formula  space group  theory  plasma frequency [eV]  rms Fermi velocity [×10⁵ m/s]  resistivity times mean free path [×10⁻¹⁶ Ω m²]  lowest plasma frequency [eV]  highest plasma frequency [eV]  resistivity times mean free path along best axis [×10⁻¹⁶ Ω m²]
Ga₂RuMgBa  P4/mmm, No. 123  DFT-r2SCAN  3.24  5.81  28.9  3.10  3.31  27.4
Ga₂InSr  Pnma, No. 62  DFT-r2SCAN  3.17  5.47  28.2  2.15  4.43  15.5